Computed values

Zr-doped Σ11 (113)[11̄0] symmetric tilt grain boundary in bcc Mo, A = 0.99 nm² per solute by GGA-PBEsol (remark: the same calculation in r2SCAN missed its lab check) => segregation energy from a substitutional site in bulk Mo (negative if bound) (most stable site) -1.49 eV